Computed values

formula	space group	case	theory	result
GeSnSSe	No. 160	-2% biaxial strain in the (0001) plane	GGA-PBEsol	lattice constant a 3.897 angstrom; lattice parameter c 20.36 angstrom; density 5.625 g/cm³; average nearest-neighbor distance ⟨d_NN⟩ 2.699 angstrom; minimum first-shell distance around Ge 2.671 angstrom; longest Ge–X distance (X = first-shell neighbor) 2.824 angstrom
Zn8S7Te	No. 156	+2.4% uniaxial strain along [11-20]	GGA-PBEsol	volume 20.4 A^3/atom